Simulation summary

We ran r²SCAN on r²SCAN+rVV10 geometries on a free film of brookite (Pbca) TiO2 (bare, from bulk and surface energies alone) (remark: the same calculation in r2SCAN+rVV10 missed its lab check; probably wrong, as the bulk phases come out in the wrong order) and found that its thickness above which it is more stable than the rutile (P42/mnm) phase (at that phase's density) is 3.8 nm.